Task: estimate the PBE0-D3(BJ) result for the gas-phase reaction BMe2(NHMe) → BHMe2 + HN=CH2 (remark: not checked against measurements).
Answer: reaction enthalpy change, ΔH_rxn (298 K) 258.7 kJ/mol and reaction entropy at 298 K and 1 bar 169 J/(mol K)

Task: estimate the r2SCAN-D4//ωB97X-D3(BJ) result for the gas-phase oxygen atom transfer reaction MoOCl₄ + CO → MoCl₄ + CO₂ (remark: the same calculation in ωB97M-V missed its lab check on transition metals' reaction enthalpies).
Answer: enthalpy change from reactants to products at 298 K -81.1 kJ/mol

Q: What does CCSD(T)//PBE0-D3(BJ) give for the gas-phase reaction SiI3OCH(CH2N(CH3)2)(CH3) → CH3N(CH3)CH2CHCH2 + SiI3OH (remark: not checked against measurements)?
A: The molar enthalpy of reaction at 298 K is 78.5 kJ/mol.

Task: estimate the ωB97M-V//PBE0-D3(BJ) result for the gas-phase reaction SbBr3 + NH3 → SbBr2(NH2) + HBr (remark: not checked against measurements).
Answer: reaction enthalpy change, ΔH_rxn (298 K) 74.7 kJ/mol, ΔG (298 K, 1 bar) 70 kJ/mol, ΔG (500 K, 1 bar) 66 kJ/mol and ΔG (700 K, 1 bar) 61 kJ/mol

Q: What does PBE0-D3(BJ) give for the gas-phase reaction Al(CH3CH(CH2)CH3)2Cp → Al(CH3CH(CH2)CH3)2 + Cp (remark: not checked against measurements)?
A: The molar enthalpy of reaction at 298 K is 330.3 kJ/mol and the reaction entropy at 298 K and 1 bar is 202 J/(mol K).

Q: What does ωB97M-V//PBE0-D3(BJ) give for the gas-phase reaction Pt(CH3)3Cp → Pt(CH3)3 + Cp (remark: not checked against measurements)?
A: The molar enthalpy of reaction at 298 K is 308.2 kJ/mol.

Task: estimate the PBE0-D3(BJ) result for the gas-phase reaction AlH(CH3)F → AlH(CH3) + F (remark: not checked against measurements).
Answer: molar enthalpy of reaction at 298 K 640.4 kJ/mol and reaction entropy at 298 K and 1 bar 130 J/(mol K)

Q: What does rev-vdW-DF2//PBE0-D3(BJ) give for the gas-phase reaction Ir(cod)Cp → Ir(cod) + Cp (cod: 1,5-cyclooctadiene) (remark: not checked against measurements)?
A: The molar enthalpy of reaction at 298 K is 442.2 kJ/mol.

Q: What does rev-vdW-DF2//PBE0-D3(BJ) give for the gas-phase reaction MoCl4 → MoCl3 + Cl?
A: The molar enthalpy of reaction at 298 K is 363.5 kJ/mol.

Q: What does ωB97M(2)//PBE0-D3(BJ) give for the gas-phase reaction S(NEtMe)2 → SH(NEtMe) + MeN=CHMe (remark: not checked against measurements)?
A: The reaction enthalpy change, ΔH_rxn (298 K) is 38.6 kJ/mol.

Q: What does ωB97M-V//PBE0-D3(BJ) give for the gas-phase reaction TaF4(NEtMe) → TaF4(NHMe) + C2H4 (remark: not checked against measurements)?
A: The reaction enthalpy change, ΔH_rxn (298 K) is 75.7 kJ/mol, the ΔG (298 K, 1 bar) is 29 kJ/mol, the ΔG (500 K, 1 bar) is -5 kJ/mol and the ΔG (700 K, 1 bar) is -39 kJ/mol.

Q: What does PW6B95-D3(BJ)//ωB97X-D3(BJ) give for the reaction of In(CH₃)₃ with HCOOH to form In(HCOO)(CH₃)₂ and CH₄ in the gas phase?
A: The enthalpy change from reactants to products at 298 K is -165.3 kJ/mol.

Q: What does ωB97M-V//ωB97X-D3(BJ) give for the gas-phase reaction HfCpCl3 + Si(NH2)4 → Hf(NH2)Cl3 + Si(NH2)3(cyclo[CHCHCHCHCH]) (second reactant: a molecular model of an amino group; surface modeled: silicon nitride) (remark: not checked against measurements)?
A: The enthalpy change from reactants to products at 298 K is 144.9 kJ/mol, the reaction Gibbs free energy (T = 100 °C, p = 1 bar) is 122.2 kJ/mol, the reaction Gibbs free energy (T = 200 °C, p = 1 bar) is 116.6 kJ/mol, the reaction Gibbs free energy (T = 300 °C, p = 1 bar) is 111.0 kJ/mol and the reaction Gibbs free energy (T = 400 °C, p = 1 bar) is 105.5 kJ/mol.

Task: estimate the r2SCAN-D4//PBE0-D3(BJ) result for the gas-phase reaction cyclo[C(CH2CH3)(SiH3)CHCHCHCH] → EtCp + SiH3 (remark: not checked against measurements).
Answer: molar enthalpy of reaction at 298 K 249.7 kJ/mol

Q: What does r2SCAN-D4//ωB97X-D3(BJ) give for the gas-phase ligand-exchange reaction TaCl₅ + SiH₂Cl₂ → TaHCl₄ + SiHCl₃ (remark: not checked against measurements)?
A: The enthalpy change from reactants to products at 298 K is 31.9 kJ/mol.

Task: estimate the r2SCAN-D4//PBE0-D3(BJ) result for the gas-phase reaction Co(acac)3 → Co(acac)2 + acac (acac: acetylacetonate) (remark: not checked against measurements).
Answer: molar enthalpy of reaction at 298 K 248.6 kJ/mol

Task: estimate the r2SCAN-D4//PBE0-D3(BJ) result for the gas-phase reaction GeH3(iPr) → GeH4 + propene (remark: not checked against measurements).
Answer: reaction enthalpy change, ΔH_rxn (298 K) 99.2 kJ/mol

Q: What does CCSD(T)//PBE0-D3(BJ) give for the gas-phase reaction Al(iPr-amd)I2 → AlI2 + iPr-amd (iPr-amd: N,N'-diisopropylacetamidinate) (remark: not checked against measurements)?
A: The molar enthalpy of reaction at 298 K is 518.0 kJ/mol.

Task: estimate the r2SCAN-D4//ωB97X-D3(BJ) result for the gas-phase reaction MoH2Cp2 + C6H5OH → MoH(OC6H5)Cp2 + H2 (second reactant: a molecular model of a phenolic hydroxyl; surface modeled: an oxidised carbon mask, or a resist) (remark: not checked against measurements).
Answer: enthalpy change from reactants to products at 298 K -6.5 kJ/mol

Task: estimate the ωB97M-V//PBE0-D3(BJ) result for the gas-phase reaction Si2Cl6 + H2O → Si(SiCl3)Cl2(OH) + HCl.
Answer: reaction enthalpy change, ΔH_rxn (298 K) -13.8 kJ/mol, ΔG (298 K, 1 bar) -18 kJ/mol, ΔG (500 K, 1 bar) -21 kJ/mol and ΔG (700 K, 1 bar) -25 kJ/mol

Task: estimate the r2SCAN-D4//ωB97X-D3(BJ) result for the gas-phase ligand-exchange reaction AlH(CH₃)₂ + SiH₂Cl₂ → AlH₂(CH₃) + SiHCl₂CH₃ (remark: not checked against measurements).
Answer: enthalpy change from reactants to products at 298 K -14.1 kJ/mol

Q: What does r2SCAN-D4//PBE0-D3(BJ) give for the gas-phase reaction SiMe3(NHSiMe3) + H2O → SiMe3(OH) + SiMe3(NH2) (remark: not checked against measurements)?
A: The reaction enthalpy change, ΔH_rxn (298 K) is -33.0 kJ/mol.

Task: estimate the r2SCAN-D4//ωB97X-D3(BJ) result for the gas-phase ligand-exchange reaction RhCl(CO)₂ + Al(CH₃)₃ → Rh(CH₃)(CO)₂ + Al(CH₃)₂Cl (remark: not checked against measurements).
Answer: enthalpy change from reactants to products at 298 K -33.1 kJ/mol

Task: estimate the ωB97M-V//ωB97X-D3(BJ) result for the gas-phase ligand-exchange reaction SiF₄ + Zn(C₂H₅)₂ → SiF₃CH₂CH₃ + Zn(C₂H₅)F (remark: not checked against measurements).
Answer: enthalpy change from reactants to products at 298 K 9.2 kJ/mol, reaction Gibbs free energy (T = 100 °C, p = 1 bar) 3.8 kJ/mol, reaction Gibbs free energy (T = 200 °C, p = 1 bar) 2.1 kJ/mol, reaction Gibbs free energy (T = 300 °C, p = 1 bar) 0.3 kJ/mol and reaction Gibbs free energy (T = 400 °C, p = 1 bar) -1.5 kJ/mol